## orthorhombic NbMo$_{5}$ (No. 65), wavelength: 633, thickness: 10
r2SCAN, from the optical spectrum results
ħω_p (Drude): 7.55 eV

## La4As3 (I-43d)
r2SCAN+rVV10 results
V/N: 27.6 Å³ per atom

## cubic Sc$_{2}$Mo$_{3}$O$_{12}$ (No. 230)
r2SCAN meta-GGA results
magnetic moment: 0.00 Bohr magnetons per atom

## orthorhombic AlGeP (No. 44)
HSE06 hybrid DFT results
calculated minimum direct band gap: 1.81 eV
ρ: 3.37 g/cm3
ΔE vs. competing phases: 121 meV per atom